DFT results

The point defect v_Mg⁰ in C15b MgYNi4 (24-atom cell, chemical potentials of the pure elements) was studied in DFT (PBEsol), where its defect formation energy equals 1.56 eV. Within optB88-vdW, the point defect Rh_Ga⁰ (5-fold site) in ordered CaRh2In0.5Ga1.5 (P-4m2) (30-atom cell, chemical potentials of the pure elements) (remark: doubtful: it includes the strain energy of another functional's geometry) is found to have a defect formation energy of 2.28 eV.